Computed values

formula  symmetry  case  functional  workfunction [eV]
Ni2Cu5 (1 0 0) surface  No. 12  film 8.2 angstroms in thickness  PBEsol  4.7